DFT results

spinel Y₂CdSe₄ [Fd3̄m] was studied in DFT (LDA) (remark: doubtful: it includes the strain energy of another functional's geometry), where its formation energy per atom equals -1.49 eV per atom.
Within MACE-MPA-0 (machine-learned potential), Pb₂SnO₃ [P2₁/m] (remark: doubtful: it includes the strain energy of another functional's geometry) is found to have a formation energy per atom of -1.31 eV per atom.
Within SevenNet-l3i5 (machine-learned potential), YFe₂Si₂ [I4/mmm] is found to have a formation energy per atom of -0.72 eV per atom.
Within PET-MAD-S 1.6 (machine-learned potential), BeZnGe2As2P2 [C2] is found to have a formation energy per atom of -0.26 eV per atom.
Within PET-OMAD-S (machine-learned potential), Au₆Ag [C2/m] is found to have a formation energy per atom of -0.02 eV per atom.
In₃GaTe₂SeS [Cm] was studied in MACE-MPA-0+D3(BJ) (machine-learned potential), where its formation energy per atom equals -0.40 eV per atom.
Sn₂Se₃S [R3̄m] was studied in DFT-PBE, where its formation energy per atom equals -0.34 eV per atom.
Sn3S4Se2 [P-3m1] was studied in MACE-MPA-0+D3(BJ) (machine-learned potential), where its formation energy per atom equals -0.49 eV per atom.
zinc-blende SiC was studied in PET-MAD-S 1.6+D3(BJ) (machine-learned potential), where its formation energy per atom equals -0.37 eV per atom. In experiments on SiC (F-43m), the formation enthalpy is -65.3 kJ/mol (cubic, beta, 298.15 K).
Within DFT (LDA), MnFeP₂Te₆ [R3] (remark: doubtful: it includes the strain energy of another functional's geometry) is found to have a formation energy per atom of 0.05 eV per atom.
Within PET-OMat-S (machine-learned potential), Sr2PdZnSi6 [Cm] is found to have a formation energy per atom of -0.35 eV per atom.
Within DFT-PBE, GaAlSb₂ [R3m] (remark: doubtful: it includes the strain energy of another functional's geometry) is found to have a formation energy per atom of -0.16 eV per atom.
Fe₂RhCo [P4/mmm] was studied in PW91 (remark: doubtful: it includes the strain energy of another functional's geometry), where its formation energy per atom equals -0.07 eV per atom.
RuCo₂NiSi₈ [Cmmm] was studied in PET-OMat-S (machine-learned potential), where its formation energy per atom equals -0.38 eV per atom.
Within DFT-PBEsol, Nb₃S₂O₂ [Pm] is found to have a formation energy per atom of -1.67 eV per atom.
Within DFT-PBEsol, CdZn₃O₄ [Cm] is found to have a formation energy per atom of -1.34 eV per atom.